Computed values

* (Ca, Ge)-codoped w-GaN with Ca on 25% and Ge on 25% of cation sites, unstressed, one Ga24Ca12Ge12N48 SQS, uniform polarity inversion across the flat-layer hexagonal state: r2SCAN (remark: the same calculation in r2SCAN+rVV10 missed its lab check; real films switch at far lower fields) theoretical intrinsic coercivity from the steepest slope of the polarization-reversal path, forward 36.2 MV/cm, intrinsic switching field from the maximum slope of the energy path, backward 37.7 MV/cm
* hydroxylated (101) face of α-cristobalite SiO2 with 4.9 OH nm⁻² present as single silanols, band of the O-H stretch of weakly hydrogen-bonded OH bonded to Si (the higher in wavenumber of 2 such; 2 modes per cell) at the reacting site before the step Mo(CO)6 → Mo(CO)5* + CO, 1.6 nm² supercell: r2SCAN+rVV10 (remark: such values missed their lab check in r2SCAN+rVV10; rough for a hydrogen-bonded group) Morse-estimated fundamental ν01 3582 cm⁻¹
* *AlH(CH3)Cl → *AlHCl + *CH3 on the Al-terminated (100) facet of NiAl: RPBE//rev-vdW-DF2 activation energy from the adsorbed reactant 0.48 eV, Ea,app (from the gas-phase reactant) -1.38 eV
* gas-phase dissociation S(OEt)2 → S(OEt) + OEt: ωB97M-V//ωB97X-D3(BJ) (remark: not checked against measurements; a structure keeps a stray imaginary mode) BDE(0 K) 2.68 eV
* monoclinic zirconia, zirconium-site palladium (PdZr), charge +2, spin 1, about C1 symmetry, nucleus: O with 1 Pd at 2.10 Å and 3 Zr at 2.20 to 2.53 Å, 3.13 Å from the atom with the most spin: HSE06 (remark: a lower, rearranged state exists) l = 1 component of the spin population in the atom's PAW sphere 0.049 electrons
* CHN(CH)CHCHN* dissociation to CHN(C)CHCHN* + H* on the CoSi2(110) surface exposing both Co and Si: rev-vdW-DF2 carbon-hydrogen distance in the activated complex (bond being broken) 1.80 Å, magnitude of the imaginary frequency at the transition state in the rigid-slab approximation 665 cm⁻¹, q_ads(TS), net Bader charge -2.99 e, ΔZPE‡ (forward) -0.13 eV
* gaseous Mo(vtms)(CO)4, name: tetracarbonyl(vinyltrimethylsilane)molybdenum: B2GP-PLYP-D3(BJ)//ωB97X-D3(BJ) (remark: not checked against measurements; a structure keeps a stray imaginary mode) first vertical ionization energy 7.80 eV, adiabatic ionisation energy 7.56 eV, EA_vert 0.58 eV, adiabatic electron affinity (EA_a) 1.54 eV
* adsorbed tungsten cluster of 4 atoms on clean GaN(10-10), putative global minimum, unreacted with the surface: r2SCAN+rVV10 (remark: this method missed its lab check; the intact adatom is only metastable; rests on an intact structure that is metastable against reacting with the surface; the flat form isn't level) binding energy per atom relative to isolated adatoms (positive = bound) 1.30 eV, energy to remove one atom from the cluster as an isolated adatom 2.18 eV
* InAl3P4 (space group P-43m), Sb on Al's site, an ordered alloy: DD-RSH-CAM most positive stable charge state 2 e, lowest thermodynamically stable charge state -1 e
* CF3C(O)2CHC(CF3)O decomposition (CF3C(O)2CHC(CF3)O* → hfac* + O*) on Rh(100), hfac: hexafluoroacetylacetonate: optB88-vdW//rev-vdW-DF2 (remark: the same calculation in rev-vdW-DF2 missed its lab check; the barrier may be too low, as DFT didn't follow the whole path) activation energy from the adsorbed reactant 0.38 eV
* Mn diffusion along the Σ27 (115)[1-10] symmetric tilt grain boundary in fcc Cu: r2SCAN (remark: this method missed its lab check) ΔE_sub of Mn relative to the most stable Mn state there 0.00 eV, relative energy of the substitutional Mn–vacancy pair on Cu sites, referenced to the most stable Mn state there 0.87 eV, Mn interstitial(cy) energy relative to the Mn ground-state configuration there 1.50 eV
* otherwise H-covered Ge(001)-2×1, reaction F* + H* → HF(g) (recombinative desorption) at neighbouring atoms of two dimers in one row (Ge-F and Sn-H), 2.56 nm² cell: transition-state theory on r2SCAN+rVV10 (remark: this method missed its lab check on barriers) log₁₀ of the first-order rate constant for barrier crossing at 300 °C, in s⁻¹ -0.5, log₁₀ of the first-order rate constant for barrier crossing at 400 °C, in s⁻¹ 1.5, log₁₀ of the first-order rate constant for barrier crossing at 500 °C, in s⁻¹ 3.0